Calculations on NiWO4 in P2/c (+2% biaxial strain in the (001) plane, other dimensions held) with SevenNet-0 (machine-learned potential) (remark: not the ground state) yield a minimum optical phonon frequency ω_min at the Γ point (imaginary modes negative) of 87.76 cm⁻¹.

Calculations on ordered In0.75Al0.25As0.5Sb0.25P0.25 in Cm with HISS+SOC yield an atomic volume of 27.3 Å³/atom.